Simulation summary

Q: What does DFT (r2SCAN) give for RhMg<sub>3</sub>Y<sub>4</sub> in P4/mmm?
A: The field gradient Vzz (Rh) is -1.84 ×10²¹ V/m² and the field gradient's asymmetry (Rh) is 0.00.

Task: estimate the DFT (r2SCAN) result for Ta2Rh2GaSb in I-42d.
Answer: electron effective mass 0.35 electron masses